| formula | space group | case | lab value | functional | remark | result |
|---|---|---|---|---|---|---|
| Pd<sub>4</sub>Cu<sub>3</sub> | C2/m, no. 12 | (001) facet | - | r2SCAN | perhaps lowered by a distortion | γ<sub>surf</sub> 1.53 J/m2 |
| KCd(CO<sub>3</sub>)F | P-6c2, no. 188 | - | - | derived from HSE06, and from the study of self-trapping (r2SCAN+rVV10, with the carrier's self-interaction removed), with any spin-orbit correction | - | computed band gap (including any spin-orbit correction) minus the self-trapped hole level depth 2.73 eV |
| tetragonal TmAgTe2 | - | - | - | r2SCAN | - | energy cost of the most favourable interchange of two atoms of different species 1.04 eV |
| Ta5NbC4 | C2/m | dilute Co solute | - | PBEsol | - | Co solution energy E<sub>sol</sub> 1.72 eV; cobalt solution energy E<sub>sol</sub> at saturation 1.92 eV; Co solute misfit volume ΔV -4.4 Å³ |
| ScSi | Pnma | - | ScSi (CrB type, Cmcm): density = 3.36 g/cm³ | r2SCAN | - | crystal density 3.36 g/cc; energy above the convex hull of competing phases 6 meV/atom; atomisation energy per atom 5.21 eV/atom; N(E<sub>F</sub>) 0.45 per eV per atom |
| SiTeS | P21/c | Bi on Si's site | - | the study of a defect (r2SCAN+rVV10, against HSE06's band edges, with one trapped carrier's self-interaction removed) | - | defect formation energy at mid-gap under the most favorable growth conditions 1.87 eV |
| Hg<sub>3</sub>SeS<sub>2</sub> | Cc, no. 9 | - | - | HSE06+D3 | - | computed minimum direct band gap 0.22 eV; bandgap calculated with spin–orbit coupling (SOC) 0.19 eV; crystal density 7.94 g/cc; energy above the convex hull of competing phases 9 meV/atom |
| CaZn<sub>2</sub>Si<sub>2</sub> | C2/m, no. 12 | (10-1) facet | - | r2SCAN+rVV10 | - | vacuum work function 4.27 eV |
| Ta<sub>2</sub>VC<sub>2</sub> | R-3m, no. 166 | pair: Ta V | - | a learned potential, in random cells that it relaxed and DFT didn't | - | MLFF-predicted energy of ordering for MLFF-relaxed structures not relaxed in DFT -13 meV/atom |
| epsilon-InSe | P-6m2 | neutral In vacancy, In-rich | - | r2SCAN+rVV10 | - | energy of formation 2.57 eV |
| FeIn31O32 | I4mm | - | - | r2SCAN | - | cell volume per atom 18.1 Å3/atom |
| Ta<sub>2</sub>MoIr | P4<sub>2</sub>/mmc, no. 131 | - | - | r2SCAN | - | elastic shear modulus 120 GPa; Young's modulus E 313 GPa |
| PbCu<sub>2</sub>CdSeS<sub>3</sub> | Cm, no. 8 | - | - | r2SCAN | - | cell volume per atom 22.9 Å3/atom |
| Hf<sub>2</sub>NbSi<sub>2</sub> | P4/mbm, no. 127 | (221) facet | - | r2SCAN | - | γ<sub>surf</sub> 2.38 J/m2 |
| Ti<sub>2</sub>Sn<sub>3</sub>O<sub>10</sub> | P-42<sub>1</sub>m, no. 113 | - | - | r2SCAN | - | crystal density 5.93 g/cc; energy above the convex hull of competing phases 23 meV/atom; atomisation energy per atom 5.60 eV/atom |
| Fe<sub>2</sub>Co<sub>5</sub>Al | Pbam, no. 55 | (041) facet | - | r2SCAN | - | vacuum work function 4.84 eV |
| perovskite CaMoO<sub>3</sub> | - | - | - | r2SCAN+U | - | computed bandgap energy 1.26 eV |
| DyCr<sub>4</sub>Al<sub>8</sub> | I4/mmm, no. 139 | - | - | r2SCAN | - | elastic shear modulus 87 GPa; Young's modulus E 201 GPa |
| ordered Mg<sub>0.25</sub>Zn<sub>0.75</sub>Se | I-42m, no. 121 | - | - | HSE06 | - | computed bandgap energy 2.74 eV |
| Mg<sub>17</sub>Al<sub>11</sub>Si | Cm, no. 8 | (11-1) facet | - | r2SCAN | on the Mg2AlSi side of (11−1), N next to Mg, H to Mg and Si | DFT-r2SCAN reaction barrier for NH<sub>3</sub> dissociation from the adsorbed molecular precursor 1.23 eV; r²SCAN barrier height E<sub>b</sub> for dissociative chemisorption of gaseous NH<sub>3</sub> 0.26 eV; r2SCAN saddle-point energy for NH<sub>3</sub> dissociation 0.263 eV |
| ScPd3Au2 | Cmmm | - | - | r2SCAN | - | elastic shear modulus 57 GPa; Young's modulus E 152 GPa |
| PdSb<sub>7</sub>Te<sub>16</sub>F<sub>48</sub> | P1, no. 1 | - | - | r2SCAN+rVV10 | - | computed bandgap energy 0.07 eV |
| Li5ICl4 | R-3m | - | - | r2SCAN | - | cell volume per atom 18.9 Å3/atom |
| Cs<sub>2</sub>MgTe<sub>2</sub> | Ibam, no. 72 | (010) facet | - | r2SCAN+rVV10 | - | γ<sub>surf</sub> 0.18 J/m2 |